Computed values

mBEEF run on intermetallic TiTaMo2 (P4mm), (110) facet, 6.7 Å thick layer finished: work function = 4.69 eV
PBEsol run on hafnium tantalum carbide (HfTa2C2) (Immm), (010) facet, 8.6 Å thick layer finished: density of states within about 0.2 eV of the Fermi level = 0.369 states/eV per atom
rMS-RPBEl run on K2MgGeS4 (C2), (100) facet, 7.1 Å thick layer (remark: doubtful: it includes the strain energy of another functional's geometry) finished: surface energy = 0.06 J/m2
rev-vdW-DF2 run on BaPtAl2 (Cmcm), (001) surface, 14.6 Å film (remark: doubtful: it includes the strain energy of another functional's geometry) finished: surface energy = 1.10 J/m2
HSE06 run on lithium barium aluminum sulfide (LiBa2AlS4) (P2_1/m), (100) facet, 13.7 Å thick layer finished: surface energy = 0.60 J/m2
HISS run on intermetallic PdNiSn4 (P4/mmm), (101) facet, 3.7 Å thick layer (remark: doubtful: it includes the strain energy of another functional's geometry) finished: surface energy = 0.69 J/m2
PBEsol run on BaBS3 (P1), yttrium incorporated on the barium sublattice (YBa) (10-fold site), 1 out of 6 (remark: doubtful: the moment doesn't fit the electron count, so bands are partly filled on this k-mesh) finished: net spin moment of the cell = 0.779 μB, largest spin moment on one atom = 0.069 μB
r2SCAN run on Sc6C2Bi3 (I4/mmm) finished: energy of formation = -0.81 eV/atom
r2SCAN run on intermetallic PtNiCu6 (C2/m) finished: shortest distance between two atoms = 2.464 Å
PBEsol run on thallium manganese vanadium chloride (TlMnVCl6) (P312), (11-20) facet, 6.3 Å thick layer finished: largest spin moment on one atom = 4.245 μB
PBEsol+DMFT run on vanadium hafnium tantalum carbide (VHfTaC3) (I4mm), (110) facet, 4.4 Å thick layer finished: calculated band gap = 0.00 eV
r2SCAN run on cobalt nitride (Co2N) (Pbcn), neutral cobalt on the nitrogen site (CoN), 24-site supercell (remark: doubtful) finished: density of states within about 0.4 eV of the Fermi level = 0.802 states/eV per atom, spin polarisation near the Fermi level = -28.42 %, net spin moment of the cell = 9.29 μB, largest spin moment on one atom = 1.867 μB